Computed values

| formula | symmetry | system | method | remark | result |
|---|---|---|---|---|---|
| α-AlF3(01-12), five-coordinated site | - | reaction Al(CH3)3* → Al vacancy + Al(CH3)3(g) at a top Al atom (originally bonded to 5 F), lateral cell area of 1.92 nm² | ωB97M-V//r2SCAN+rVV10 | not checked against measurements; a state may be metastable; includes a rearrangement of the surface | desorption energy of the etching product 2.29 eV |
| O vacancy in the interfacial region between Al2O3 and the As-terminated In0.5Ga0.5As(001) substrate | - | 3.6 Å into the amorphous Al2O3 from interface 1, the upper As-terminated (001) face of In0.5Ga0.5As against Al2O3, at a site bonded to 3 Al | HSE | one site in one model; shallow levels aren't counted | stable charge state q for EF anywhere in the In0.5Ga0.5As band gap 0.00 e |
| RuAl | Pm-3m | interstitial Cl, most stable site, Cl next to 2 Al and 4 Ru | r²SCAN | - | lowest of the three local vibrational mode energies of Cl (host atoms fixed) 47 meV; Cl vibrational energy ħω (middle of three modes, frozen host lattice) 47 meV; vibrational quantum hν of Cl in a rigid host (stiffest of three modes) 48 meV |
| polar orthorhombic (Pca21) Hf0.5Zr0.5O2 with Sn on 6.25% of the cation sites | - | stress-free, one quasi-random Hf15Zr15Sn2O64 cell | r2SCAN+rVV10 | - | orientationally averaged static dielectric constant, clamped cell 22.8; κ along the long axis a (static, fixed strain) 19.7; strain-clamped static dielectric constant εbb 24.3; clamped static relative permittivity along the polar axis c 24.4 |
| the gas-phase dissociative electron attachment e⁻ + SnFI3 → SnFI2 + I⁻ | - | - | ωB97M-V//ωB97X-D3(BJ) | not checked against measurements | reaction threshold energy from thermochemistry at 0 K -0.68 eV |
| dissociation of [Fe(NH3)2(H2O)4]³⁺ into [Fe(NH3)2(OH)(H2O)3]²⁺ and H⁺ in water | - | - | r2SCAN-D4/SMD//B3LYP-D4 with no outer waters and a literature proton hydration energy | the same calculation in ωB97M-V/SMD missed its lab check; the method's mean absolute error on like measurements is 4.0 log units | −log Ka at 25 °C -6.8 |
| AlN (aluminum nitride) | - | B-vacancy pair (B_Al–V_Al), charge -2, spin 1/2, about C1 symmetry, nucleus: N with 4 Al at 1.88 to 1.90 Å, 2.91 Å from the atom with the most spin | DD-PBE0 on HSE06 geometries | - | ¹⁴N isotropic hyperfine coupling constant 2.60 MHz; b(¹⁴N) in A∥ = a + 2b 1.40 MHz; quadrupolar coupling constant CQ for nitrogen-14 -0.07 MHz; atomic spin population (Voronoi partitioning) 0.022 electrons |
| TS of the protolysis TiBr4(g) + (CH3)3CNH2(g) → Ti((CH3)3CNH)Br3(g) + HBr(g) | - | on the singlet surface | ωB97X-D3(BJ) | - | imaginary-mode wavenumber (magnitude) 823 cm⁻¹; Σq_Hirshfeld (atoms of reactant 1) -0.18 e |
| O vacancy near the interface of nitrided SiO2 on Si(001) | - | 1.2 Å into the amorphous SiO2 from interface 1, total charge 0, reaction: Si-Si + H2 → Si-H + H-Si | r²SCAN | one path at one site in one model; only H's modes are counted; not checked against measurements | ZPE correction to Ea,fwd with ordinary hydrogen (protium) 0.064 eV; zero-point energy contribution to the forward reaction barrier for deuterium 0.045 eV; change in reverse barrier height due to zero-point energy, H case -0.093 eV; ZPE correction to the reverse activation energy (D) -0.066 eV; ZPE correction to the reaction energy (H) 0.157 eV; difference in zero-point energy between products and reactants, with deuterium 0.111 eV |
| SiF2* → SiF* + F* on the Si-terminated tetragonal MoSi2(112) surface | - | - | rev-vdW-DF2 | this method missed its lab check; the surface itself rearranges | transition-state energy relative to the adsorbed reactant 0.62 eV; ETS relative to the gas-phase reactant -1.16 eV |
| a shorted capacitor of polar (Pca21) Hf0.5Zr0.5O2 (001) between Rh(110) electrodes | - | 8 cation planes thick, ordered alloy, fcc Rh strained to fit the film, abrupt single-domain model, polarization counted from cubic fluorite, polarized from bottom to top, with one O vacancy in the outermost layer at the bottom interface, one per 79 Å², neutral cell | RPBE on r2SCAN+rVV10 geometries | not checked against measurements | ΔE_vac (ref. O2, 0 K, uncorrected) 3.20 eV |
| B2 CdY | Pm-3m, no. 221 | relaxed using the r2SCAN functional | LAK | - | ρ₀λ product (constant mean free path approximation) 13.0 ×10⁻¹⁶ Ω m² |
| the aqueous conversion of [Zn(HO2)2(H2O)3] (trigonal bipyramidal, singlet, ligand bound by 2 O, protonated at O ×2) to [Zn(HO2)2(H2O)2] (tetrahedral, singlet, ligand bound by 2 O, protonated at O ×2) | - | balanced by liquid water; ligand, in any protonation state: peroxide | PBE0-D3(BJ)/SMD//B3LYP-D4 with no outer waters | not checked against measurements | ΔG° at 25 °C -1.0 kJ mol⁻¹ |
| a-InGaZnO4 (low density, 5.24 g/cc) | - | In atom (bonded to 5 O; 2.48 Å from the defect) at an O vacancy holding one H (charge -1; as H on metal; the missing O was bonded to 2 In and 1 Ga; nearest metals Ga at 1.8 Å, In at 2.2 Å, In at 2.5 Å, Ga at 3.2 Å and In at 3.5 Å) | r²SCAN | such values missed their lab check, which had only other elements; a learned potential made the glass; metals trap two of the electrons, and in HSE06 such forms are almost never as stable as charge +1; includes a lasting rearrangement of the glass | C_Q(¹¹⁵In) 311 MHz; electric field gradient asymmetry parameter 0.41 |
| formation of SiF(OH)(SiH3)(OSiH3) and SiH4 from HF and Si(OH)(SiH3)2(OSiH3) in aqueous solution | - | pure water as a continuum only, non-dissociated solutes at 1 mol/L | LC-ωPBE-D3(BJ)/SMD//B3LYP-D4 | checked against only a few measurements; the continuum hydrates HF too weakly | reaction free energy at 25 °C -146.7 kJ mol⁻¹ |
| wurtzite GaN | P63mc | interstitial H, charge +1, C3v symmetry, local vibrational mode: the highest of 2, mainly a stretch of N-H | r²SCAN | - | H→D isotope shift of the defect's harmonic vibrational frequency -972.0 cm⁻¹; harmonic H/D frequency ratio with the defect's H replaced by D 1.374; harmonic ¹⁴N → ¹⁵N isotope shift for an N atom 1.01 Å from the defect H atom -6.8 cm⁻¹ |
| Si | Fd-3m | 30° Shockley partial, Burgers vector 1/6⟨112⟩, line along ⟨110⟩, glide plane (111), core structure: glide set, with its core atoms paired along the line, dipole array with cores 18 Å apart | r²SCAN | not checked against measurements | shortest Si–Si bond in the dislocation core 2.31 Å; maximum Si–Si bond length at the dislocation core 2.46 Å |
| lone ruthenium atom on a free-standing one-layer 1H-WS2 membrane with a small pore of two neighbouring missing S columns | - | - | rev-vdW-DF2 on r2SCAN+rVV10 geometries | not checked against measurements; assumes that the spin changes freely; leaving the opening costs more | ΔE‡ for passage through the sheet, relative to the landing site 1.68 eV |
| aqueous [Au(NH2OH)(H2O)]⁺ | - | linear, singlet, ligand bound by 1 amine N, protonated at O on N; ligand, in any protonation state: hydroxylamine | B3LYP-D4/C-PCM with no outer waters | - | distance from the most positive H to its bonded O atom 0.975 Å; vibrational zero-point energy 180.8 kJ mol⁻¹; coordination number of gold 2 |
| gas-phase electron-impact dissociative ionization WF5(NCO) + e⁻ → NCO⁺ + WF5 + 2e⁻ | - | - | PBE0-D3(BJ)//ωB97X-D3(BJ) | not checked against measurements | reaction threshold energy from thermochemistry at 0 K 15.50 eV |
| clean CoSi2(111) with the surface stacking sequence Si/Co/Si | - | surface Co atom (bonded to H and 7 Si; 0.5 Å below the adsorbate-free surface's top heavy atom) beside reacted SiH3(NEt2) (split into C4H12NSi (on Co and Si) and H (on Co and Si)), surface coverage 0.91 nm⁻² | r2SCAN ΔSCF on r2SCAN+rVV10 geometries | its lab check passed, but had no case like this; its calibration, in a metal, may not carry over; other products may be lower | Co 2p3/2 XPS peak position on a Fermi-referenced binding-energy scale calibrated with one measured line 778.46 eV |
| gaseous BCl(NMe3) | - | name: chloro(trimethylamine)boron | binary-encounter-Bethe (BEB) theory on Hartree-Fock orbitals with an ωB97M-V threshold | not checked against measurements | total electron impact ionisation cross-section at 8 eV 0.467 Å²; total electron impact ionisation cross-section at 10 eV 1.21 Å²; total electron impact ionisation cross-section at 12 eV 1.82 Å²; total electron impact ionisation cross-section at 15 eV 3.17 Å²; total electron impact ionisation cross-section at 20 eV 6.30 Å²; total electron impact ionisation cross-section at 30 eV 11.1 Å² |
| gaseous InEt3 | - | name: triethylindium | binary-encounter-Bethe (BEB) theory on Hartree-Fock orbitals with an ωB97M-V threshold | not checked against measurements | maximum total electron ionization cross section σ_max 21.6 Å²; incident electron energy at maximum ionization cross section 73 eV |
| the reaction Ti(HN(CH3)2)(N(CH3)2)N* → Ti(N(CH3)2)N* + HN(CH3)2* on N/Ti-terminated TiN(100) | - | - | r2SCAN+rVV10//rev-vdW-DF2 | the same calculation in rev-vdW-DF2 missed its lab check | transition-state energy relative to the adsorbed reactant 1.08 eV |
| hcp Zn | P63/mmc | - | r²SCAN | not checked against measurements | relative Fermi surface area of closed electron-like pockets 35 %; fraction of the Fermi surface area on open sheets 65 % |
| OH-terminated amorphous Ta2O5 (4.7 OH nm⁻²) | - | H2O adsorbed on a full inhibitor layer of (dimethylamino)trimethylsilane (bound by SiMe3(NMe2) + H* → SiC3H9* + C2H7N; 3.9 per nm²), lateral cell area: 1.27 nm² | transition-state theory on HSE06-D3(BJ)//r2SCAN+rVV10 | r2SCAN+rVV10 missed its lab check on layers' densities and losses; one patch of a glass that a learned potential made; the slab has a lower form | Arrhenius activation energy of molecular desorption at 250 °C 0.55 eV; log10 of the molecular desorption rate constant in s⁻¹ at 150 °C 9.9; log10 of the molecular desorption rate constant in s⁻¹ at 250 °C 11.2; log10 of the molecular desorption rate constant in s⁻¹ at 350 °C 12.0; log10 of the molecular desorption rate constant in s⁻¹ at 450 °C 12.6 |
| second activated complex formed as HBr splits the indium–oxygen bond of In(OH)2(H2O)-OIn(OH)2(H2O) (a cluster mimicking In2O3) in aqueous solution | - | 3 further explicit waters, etchant at 1 mol/L, its parts already together, a path on which the metal first binds the new group; at this point: In-O breaks | ωB97M-V/SMD//B3LYP-D4 | - | Wiberg bond order between the central In and the leaving O 0.08; IAO charge on the central In atom 1.40 e; leaving O atom charge (IAO) -0.91 e |
| Rh2Si | Pnma | (111) surface, outer planes as cut: Rh/Rh/Si/Si at depths of 0.0/0.2/0.3/0.5 Å, axes: 5.5 × 3.9 × 7.4 Å | RPBE//rev-vdW-DF2 | not checked against measurements | surface energy per unit area (at mid-range chemical potentials) 2.0 J m-2 |
| wurtzite GaN with Gd on 33.3% of the cation sites | - | (0001) film at 0% biaxial strain, one quasi-random Ga32Gd16N48 cell | LDA | not checked against measurements | cell parameter a 3.373 Å; c lattice parameter 5.298 Å |
| AgLi2Sn | F-43m, no. 216 | - | r2SCAN+SOC | not checked against measurements | ρ₀λ product (constant mean free path approximation) 12.4 ×10⁻¹⁶ Ω m² |
| organosilicate glass (SiCOH) with 25% of its bridges as Si-CH2-Si (Si32C16O48H32 model) | - | reaction Si-O + NH3 → Si-NH2 + H-O of one molecule with one Si-O bond, attack on Si bonded to 4 O, cleaving one typical 1.62 Å bond to O that bridges 2 Si at 136° | PBE0-D3(BJ) on r2SCAN+rVV10 geometries | the same calculation in r2SCAN+rVV10 missed its lab check on reaction energies; the glass is a bond-switching model | ΔEr with respect to the isolated gas molecule and the empty glass host (exothermic if < 0) 1.22 eV |
| Au3Hf | Pmmn, no. 59 | r2SCAN-optimized geometry with lattice parameters a < c < b | HSE | - | ballistic conductance per unit area across the (001) plane 0.346 ×10¹⁵ S/m²; ballistic conductance per unit area across the (100) plane 0.475 ×10¹⁵ S/m²; ballistic conductance per unit area across the (010) plane 0.678 ×10¹⁵ S/m²; ballistic conductance per unit area across the (110) plane 0.535 ×10¹⁵ S/m²; ballistic conductance per unit area across the (101) plane 0.445 ×10¹⁵ S/m²; ballistic conductance per unit area across the (011) plane 0.529 ×10¹⁵ S/m² |